Calculated properties

Q: What does r2SCAN+U give for iron(II) fluoride (C2/m)?
A: The elastic constant (C44) is 24.7 GPa, the elastic constant (C55) is 11.3 GPa, the elastic constant (C66) is 33.3 GPa, the elastic constant (C15) is -23.4 GPa, the elastic constant (C25) is -16.4 GPa and the elastic constant (C35) is -15.5 GPa.

Task: estimate the r2SCAN result for Ta3W5 (Im-3m).
Answer: elastic constant (C11) 444 GPa, elastic constant (C12) 192 GPa and elastic constant (C44) 89.3 GPa

Q: What does r2SCAN give for KNa2NiO2 (P21/c)?
A: The elastic constant (C11) is 43.3 GPa, the elastic constant (C12) is 34.0 GPa, the elastic constant (C13) is 43.5 GPa, the elastic constant (C22) is 66.1 GPa, the elastic constant (C23) is 26.5 GPa and the elastic constant (C33) is 71.3 GPa.

Q: What does r2SCAN give for MgGa8 (I4/mmm) (remark: elastically unstable)?
A: The elastic constant (C11) is 45.6 GPa, the elastic constant (C12) is 68.3 GPa, the elastic constant (C13) is 52.0 GPa, the elastic constant (C33) is 74.1 GPa, the elastic constant (C44) is 4.8 GPa and the elastic constant (C66) is -4.2 GPa.